{"compound": "clean W(110)", "system": "C6H6 adsorbed, 1.13 nm² cell, gas at 10 Pa", "method": "transition-state theory on r2SCAN+rVV10", "common logarithm of the fraction of sites occupied by the intact molecule at equilibrium at 250 °C, disregarding reactions": 0.0}